Crystal & Case & Method & Remark & Log10 of the uptake rate on TiN(100) over that on SiO2 (150 °C) & Log10 of the uptake rate on TiN(100) over that on SiO2 (250 °C) & Log10 of the uptake rate on TiN(100) over that on SiO2 (350 °C) \\
\hline
bare TiN(100) surface versus an amorphous SiO2 surface with 4.1 OH per nm² & initial uptake of W(CO)6 after the inhibitor butanethiol (100 Pa; a full layer wherever it stays), precursor pressure of 10 Pa & transition-state theory on rev-vdW-DF2//r2SCAN+rVV10 (no better than guessing on published processes) & this method missed its lab check on sticking probabilities; first steps on ideal surfaces, not a film's selectivity; one patch of a glass that a learned potential made; the slab has a lower form; this approach missed its lab check on selectivity; uptake on TiN(100) may be too low & -53.9 & -43.9 & -37.1 \\